transition-state theory on rev-vdW-DF2//r2SCAN+rVV10 (no better than guessing on published processes) gives the initial uptake of HfCl4 after the inhibitor trimethoxy(propyl)silane (100 Pa; a full layer wherever it stays) on (100)-oriented Cu2O carrying 5.6 OH/nm² in bridge sites (simulating copper's native oxide) relative to an amorphous SiO2 substrate carrying 4.1 OH/nm² (at 10 Pa precursor) (remark: this method missed its lab check on sticking probabilities; first steps on ideal surfaces, not a film's selectivity; one patch of a glass that a learned potential made; the slab has a lower form; this approach missed its lab check on selectivity) a log10 of the uptake rate on oxidised Cu over that on SiO2 (150 °C) of 0.0, a log10 of the uptake rate on oxidised Cu over that on SiO2 (250 °C) of 0.3 and a log10 of the uptake rate on oxidised Cu over that on SiO2 (350 °C) of 0.7.